Simulation summary

| Crystal | Space group | Theory | Remark | Mixing energy relative to K3SbO4 and Na3SbO4 in the P2/c structure [meV/atom] |
|---|---|---|---|---|
| KNa5Sb2O8 | P2, #3 | GGA-PBE | doubtful: it includes the strain energy of another functional's geometry | 0.529 |
| K3Na3Sb2O8 | P2, #3 | GGA-PBEsol | - | 37.87 |